Crystal & Space group & Functional & Result \\
\hline
La$_3$Nb$_8$O$_{24}$ & #12 & DFT-r2SCAN & average Bader charge of La 2.19 e; average Bader charge of Nb 2.88 e; average Bader charge of O -1.23 e \\
C$_{12}$H$_{14}$I$_2$N$_2$ & #14 & r2SCAN+rVV10 & average Bader charge of C 0.20 e; average Bader charge of H 0.12 e; average Bader charge of N -1.35 e; average Bader charge of I -0.69 e \\
ordered Ba$_{0.75}$Ca$_{0.25}$Pd$_2$ & #160 & DFT-r2SCAN & average Bader charge of Ba 1.15 e; average Bader charge of Ca 1.39 e; average Bader charge of Pd -0.61 e \\
Ba4Hg3In & I4/mmm & DFT-r2SCAN & average Bader charge of Ba 1.13 e; average Bader charge of Hg -1.09 e; average Bader charge of In -1.28 e \\
La$_5$RuIr$_2$ & #8 & DFT-r2SCAN & average Bader charge of La 1.08 e; average Bader charge of Ru -1.68 e; average Bader charge of Ir -1.87 e \\
Ba$_2$AuIn$_3$Sn$_4$ & #115 & DFT-r2SCAN & average Bader charge of Ba 1.32 e; average Bader charge of Au -0.93 e; average Bader charge of In -0.10 e; average Bader charge of Sn -0.36 e \\
Ru$_2$Ir & #63 & DFT-r2SCAN & average Bader charge of Ru 0.17 e; average Bader charge of Ir -0.33 e \\
La$_8$As$_3$NTe$_4$ & #166 & r2SCAN+rVV10 & average Bader charge of La 1.57 e; average Bader charge of As -1.80 e; average Bader charge of N -1.89 e; average Bader charge of Te -1.33 e \\
NiMoO(PO$_4$)$_2$ & #62 & r2SCAN+U & average Bader charge of Ni 1.44 e; average Bader charge of Mo 2.96 e; average Bader charge of P 3.88 e; average Bader charge of O -1.35 e \\
CdSb2H4F16 & P-1 & r2SCAN+rVV10 & average Bader charge of Cd 1.58 e; average Bader charge of Sb 3.40 e; average Bader charge of H 0.76 e; average Bader charge of F -0.72 e \\
ZrIn2 & Cmmm & DFT-r2SCAN & average Bader charge of Zr 1.09 e; average Bader charge of In -0.54 e \\
Sc$_3$Zr$_3$Al$_2$ & #47 & DFT-r2SCAN & average Bader charge of Sc 1.11 e; average Bader charge of Zr 0.02 e; average Bader charge of Al -1.68 e \\
TiNbPt$_{14}$ & #123 & DFT-r2SCAN & average Bader charge of Ti 1.71 e; average Bader charge of Nb 1.76 e; average Bader charge of Pt -0.25 e \\
CeTh$_3$Bi$_4$ & #65 & r2SCAN+rVV10 & average Bader charge of Ce 1.44 e; average Bader charge of Th 1.67 e; average Bader charge of Bi -1.61 e \\
Cs4La3AcTe8 & R-3m & r2SCAN+rVV10 & average Bader charge of Cs 0.76 e; average Bader charge of La 1.77 e; average Bader charge of Ac 1.92 e; average Bader charge of Te -1.29 e \\
GdCI & C2/m & r2SCAN+rVV10 & average Bader charge of Gd 1.74 e; average Bader charge of C -1.08 e; average Bader charge of I -0.67 e \\
Sr2Au2Sn & C2/c & DFT-r2SCAN & average Bader charge of Sr 1.38 e; average Bader charge of Au -1.08 e; average Bader charge of Sn -0.60 e \\
TlAgHfSe$_3$ & #11 & r2SCAN+rVV10 & average Bader charge of Tl 0.60 e; average Bader charge of Ag 0.18 e; average Bader charge of Hf 2.08 e; average Bader charge of Se -0.95 e \\
TiAt$_2$O$_7$ & #63 & DFT-r2SCAN & average Bader charge of Ti 2.38 e; average Bader charge of At 2.85 e; average Bader charge of O -1.16 e \\
CdFe$_2$PaO$_6$ & #1 & r2SCAN+U & average Bader charge of Cd 1.35 e; average Bader charge of Fe 1.68 e; average Bader charge of Pa 2.93 e; average Bader charge of O -1.27 e \\
BaNiZn$_{11}$ & #12 & DFT-r2SCAN & average Bader charge of Ba 1.09 e; average Bader charge of Ni -0.38 e; average Bader charge of Zn -0.06 e \\
NiPdTe3 & Pm & DFT-r2SCAN & average Bader charge of Ni 0.08 e; average Bader charge of Pd -0.17 e; average Bader charge of Te 0.03 e \\
Co$_2$NiRh$_5$ & #139 & DFT-r2SCAN & average Bader charge of Co 0.47 e; average Bader charge of Ni 0.15 e; average Bader charge of Rh -0.22 e \\
Y2Ru3Ge & R-3m & DFT-r2SCAN & average Bader charge of Y 1.57 e; average Bader charge of Ru -0.88 e; average Bader charge of Ge -0.50 e \\
O6SrTeV & P312 & DFT-r2SCAN & average Bader charge of Sr 1.72 e; average Bader charge of V 2.21 e; average Bader charge of Te 3.40 e; average Bader charge of O -1.22 e \\
Na$_8$CmSi$_6$O$_{18}$ & #166 & DFT-r2SCAN & average Bader charge of Na 0.89 e; Bader partial charge averaged over Cm sites 2.43 e; average Bader charge of Si 3.32 e; average Bader charge of O -1.64 e \\
MgPdInSn & P3m1 & DFT-r2SCAN & average Bader charge of Mg 1.53 e; average Bader charge of Pd -1.40 e; average Bader charge of In -0.03 e; average Bader charge of Sn -0.10 e \\
Mg$_3$In$_2$Ga$_2$ & #2 & DFT-r2SCAN & average Bader charge of Mg 1.40 e; average Bader charge of In -1.14 e; average Bader charge of Ga -0.96 e \\
Fe$_3$CoPt$_6$ & #11 & DFT-r2SCAN & average Bader charge of Fe 0.89 e; average Bader charge of Co 0.55 e; average Bader charge of Pt -0.54 e \\
NaAgO & #139 & DFT-r2SCAN & average Bader charge of Na 0.86 e; average Bader charge of Ag 0.34 e; average Bader charge of O -1.20 e \\
Ca$_3$Rh & #176 & DFT-r2SCAN & average Bader charge of Ca 1.07 e; average Bader charge of Rh -3.22 e \\
RhIr$_2$Al$_8$ & #71 & DFT-r2SCAN & average Bader charge of Rh -3.19 e; average Bader charge of Ir -5.21 e; average Bader charge of Al 1.70 e \\